Computed values

Q: What does DFT-r2SCAN give for ilmenite TiSnO3?
A: The minimum eigenvalue of the hole effective-mass tensor is 0.51 m_0, the mh* along the heaviest direction is 0.55 m_0, the hole density-of-states effective mass is 0.51 m_0, the energy separation to the next band at the valence band maximum is 2.32 eV, the minimum splitting between the top two valence bands near the VBM is 2.20 eV and the energy separation between the VBM and the opposite-spin valence band edge is 0.00 eV.

Q: What does DFT-r2SCAN give for Zn2GaGeI3 (Pmm2)?
A: The minimum eigenvalue of the hole effective-mass tensor is 0.16 m_0, the hole density-of-states effective mass is 1.39 m_0, the energy separation to the next band at the valence band maximum is 0.80 eV, the minimum splitting between the top two valence bands near the VBM is 0.25 eV and the energy separation between the VBM and the opposite-spin valence band edge is 0.00 eV.

Task: estimate the DFT-r2SCAN result for CaIn2SnN4 (I-42m).
Answer: minimum eigenvalue of the hole effective-mass tensor 2.11 m_0, mh* along the heaviest direction 2.26 m_0, hole density-of-states effective mass 3.34 m_0, energy separation to the next band at the valence band maximum 0.08 eV, minimum splitting between the top two valence bands near the VBM 0.00 eV and energy separation between the VBM and the opposite-spin valence band edge 0.00 eV

Task: estimate the r2SCAN+U+rVV10 result for Ni2SiO6 (P-31m).
Answer: minimum eigenvalue of the hole effective-mass tensor 0.80 m_0, mh* along the heaviest direction 1.65 m_0, energy separation between the VBM and the opposite-spin valence band edge 0.00 eV and energy separation to the next band at the valence band maximum 0.74 eV

Q: What does r2SCAN+U+rVV10 give for Be2Ni3O8 (R-3m)?
A: The minimum eigenvalue of the hole effective-mass tensor is 3.33 m_0, the mh* along the heaviest direction is 9.46 m_0, the energy separation between the VBM and the opposite-spin valence band edge is 0.00 eV and the energy separation to the next band at the valence band maximum is 0.26 eV.